r²SCAN run on cubic WRu2Al in No. 225 finished: cell volume per atom = 14.2 A^3/atom
PET-OMat-S (machine-learned potential) run on orthorhombic Ti5In6 in No. 71 finished: cell volume per atom = 20.3 A^3/atom